Crystal & Functional & Ni height above the topmost atoms of the clean surface [Å] & Ni displacement from the ideal lattice site [Å] & Nearest Ni–N separation [Å] & Nearest Ni–Ta separation [Å] & Ni Bader charge [e] & Largest shift in a host atom's position [Å] \\
\hline
Ni in place of one Ta atom 3.3 Å below the N-terminated ε-TaN(10-11) surface & rev-vdW-DF2 & -3.11 & 0.28 & 1.98 & 2.63 & 0.30 & 0.11 \\